DFT results

Hf₂MnB₂ (1 0 1) surface (P4/mbm), 4.4 Å film / HSE06 / vacuum work function: 3.59 eV
Sc3Ru2Pt, (101) film, about 12 Å thick ({310} on the underlying cubic axes), with Fe for the outermost Ru / r²SCAN / vacuum work function: 3.25 eV
MgSc₂Au₄In (11-20) surface (R-3m), 11.7 Å film / AM05 / vacuum work function: 3.74 eV
MoRh (P4/mmm), (110) surface, 11.5 Å film / MS0 / vacuum work function: 4.45 eV
CaNi₂P₄ (0 1 0) surface (Fddd), 9.2 Å film / optPBE-vdW / vacuum work function: 4.20 eV
YAgSi (0 0 1) surface (Pnma), 11.9 Å film / v2-sregTM / vacuum work function: 3.00 eV
Mn₂Ag₂AsS₆ (1 1 0) surface (C2/m), 15.2 Å film / LDA (remark: not the ground state) / vacuum work function: 4.97 eV
W₄Pt₅Cu (1 0 1) surface (P4/mmm), 10.8 Å film / LDA / vacuum work function: 4.78 eV
CrZn₄ (1 1 0) surface (I4/m), 4.2 Å film / r²SCAN / vacuum work function: 4.08 eV
Y4CS3 (I4/mmm), (100) surface, 13.4 Å film / HSE06 / vacuum work function: 2.20 eV
Hf₃NbCN₂ (0 1 0) surface (Imm2), 4.5 Å film / GAM / vacuum work function: 2.91 eV
VInF₃ (1 1 0) surface (C2/m), 11.1 Å film / vdW-DF / vacuum work function: 3.74 eV